ZnGeSn2N4 (#82) ((001)-plane biaxial strain: -1.6%) was studied in PBEsol, where its lattice constant a equals 4.878 Å, its lattice constant c equals 9.327 Å, its density equals 6.456 g/cm³, its mean distance to the nearest neighbour equals 1.989 Å, its shortest distance from Sn to its first shell of neighbours equals 2.110 Å and its longest distance from Sn to its first shell of neighbours equals 2.293 Å.